| Compound | Method | Interfacial energy σ [J/m2] |
|---|---|---|
| TaS2/AlGaN2(0001) stack | r2SCAN | 0.77 |